With r2SCAN+rVV10 shifted to the HSE06 gap, we obtain for C<sub>4</sub>H<sub>9</sub>Br<sub>2</sub>NO<sub>2</sub> (P2<sub>1</sub>2<sub>1</sub>2<sub>1</sub>, #19) a lowest photon energy with direct absorption coefficient α<sub>dir</sub> ≥ 1 μm⁻¹ of 5.67 eV, a calculated onset–gap separation (E<sub>onset</sub> − E<sub>gap</sub>) of 0.02 eV, a lowest photon energy with direct absorption coefficient α<sub>dir</sub> ≥ 10 μm⁻¹ of 6.95 eV, a direct contribution to the absorption coefficient at 589 nm of 0.00 per μm and a maximum theoretical PV efficiency for a 0.5-micrometer-thick absorber (direct absorption only) of 0.0 %. With r2SCAN shifted to the HSE06 gap, we obtain for TiAsO<sub>4</sub>F (C2/c, #15) a lowest photon energy with direct absorption coefficient α<sub>dir</sub> ≥ 1 μm⁻¹ of 4.82 eV, a calculated onset–gap separation (E<sub>onset</sub> − E<sub>gap</sub>) of 0.26 eV, a lowest photon energy with direct absorption coefficient α<sub>dir</sub> ≥ 10 μm⁻¹ of 4.99 eV, a direct contribution to the absorption coefficient at 589 nm of 0.00 per μm and a maximum theoretical PV efficiency for a 0.5-micrometer-thick absorber (direct absorption only) of 0.0 %.